DFT results

Crystal  Space group  Case  Theory  Remark  Energy of substitution [eV]
SrIrBN  No. 129  carbon-for-nitrogen substitution, 1 in 8  hybrid DFT (HSE06)  -  3.75
NbW3S6Se2  Imm2  Bi substituting for Se, 1 in 4  HSE06+D3(BJ)  doubtful: the cell isn't fully relaxed  2.34
Pd4NiCuSn2  No. 47  zinc-for-nickel substitution, 1 in 4  DFT (r2SCAN)  -  0.15
V4SnC2Se  No. 187  phosphorus-for-carbon substitution, 1 in 8  DFT (LDA)  doubtful: it includes the strain energy of another functional's geometry  0.42
MnFe  No. 187  aluminum-for-iron substitution, 1 in 18  BEEF-vdW  -  -0.31
Ba3NF3  No. 11  arsenic-for-nitrogen substitution, 1 in 4  r2SCAN+D3(BJ)  -  -0.40
HfZrGe2  No. 26  lead-for-germanium substitution (next to 2 Ge, 4 Hf and 3 Zr), 1 in 16  optB88-vdW  doubtful: it includes the strain energy of another functional's geometry  2.22
Hf2TaPt9  No. 123  zirconium-for-hafnium substitution, 1 in 4  MACE-MPA-0 (machine-learned potential)  -  0.32
SnGe3O8  P2/m  N substituting for O (site 3 of 4), 1 in 32  DFT (r2SCAN)  -  4.26
HfTi4Mo3Si8  Pmm2  Ge substituting for Si (site 2 of 4), 1 in 16  hybrid DFT (HSE06)  doubtful: it includes the strain energy of another functional's geometry  0.16
AgCuFe2O4  No. 187  gold-for-silver substitution, 1 in 4  r2SCAN+rVV10  doubtful: it includes the strain energy of another functional's geometry  0.11
CaPt3B  P4mm  O substituting for B, 1 in 8  MACE-MPA-0 (machine-learned potential)  doubtful  0.45
PbSnTe2  No. 38  gallium-for-tin substitution, 1 in 6  DFT (LDA)  doubtful: it includes the strain energy of another functional's geometry  0.53
BaPbSn2O6  No. 25  strontium-for-barium substitution, 1 in 4  PET-OMat-S (machine-learned potential)  -  -0.10
Sc9ZrIn2  No. 123  yttrium-for-scandium substitution (site 1 of 4), 1 in 18  SevenNet-l3i5 (machine-learned potential)  -  0.29
Ni2Ge (dinickel germanide)  No. 194  gold-for-nickel substitution (14-fold site), 1 in 24  r2SCAN+rVV10  -  1.17
β-GaS  P63/mmc  B substituting for Ga, 1 in 16  rev-vdW-DF2  -  1.45
FePt2Ni  No. 123  indium-for-nickel substitution, 1 in 8  PET-OMat-S (machine-learned potential)  -  0.02
TaTi2O6  No. 136  fluorine-for-oxygen substitution (site 1 of 2), 1 in 24  DFT (PBEsol)  -  0.27
orthorhombic cadmium orthostannate  -  silicon-for-oxygen substitution (5-fold site), 1 in 16  DFT (PBEsol)  doubtful  6.35
MgSeO4  Pnma  Zn substituting for Mg, 1 in 8  r2SCAN+D3(BJ)-ATM  -  3.23
Ta2Ni9Al  No. 123  molybdenum-for-tantalum substitution, 1 in 8  DFT (r2SCAN)  -  1.55
Ge4STe3  No. 8  phosphorus-for-tellurium substitution (site 1 of 4), 1 in 12  LAK  doubtful: it includes the strain energy of another functional's geometry  0.65
Ti2Nb4Co7  R3m  Al substituting for Ti (15-fold site), 1 in 8  DFT (PBEsol)  -  -0.16
Ba3SrPt  No. 166  lanthanum-for-strontium substitution, 1 in 7  vdW-DF-C09  doubtful: it includes the strain energy of another functional's geometry  0.83
MgAg2GeS4  No. 82  selenium-for-sulfur substitution, 1 in 16  hybrid DFT (HSE06)  -  0.20
Zr2NbSi2  No. 127  tungsten-for-niobium substitution, 1 in 6  DFT (r2SCAN)  -  0.70
D03 Cu3Al  -  bismuth-for-aluminum substitution, 1 in 8  DFT (LDA)  doubtful: it includes the strain energy of another functional's geometry  2.43
full-Heusler MnCo2Ge  -  magnesium-for-manganese substitution, 1 in 8  DFT (r2SCAN)  -  1.19
Pd3Ge  I4/mcm  Ag substituting for Pd (13-fold site), 1 in 24  hybrid DFT (HSE06)  -  0.87
Hf5ZrC4N2  P3m1  P substituting for C (site 1 of 4), 1 in 16  PET-OMAD-S (machine-learned potential)  -  1.47
La8Rh5Ag  No. 82  zirconium-for-lanthanum substitution (next to 1 Ag and 2 Rh), 1 in 16  PET-OMAD-S (machine-learned potential)  -  0.37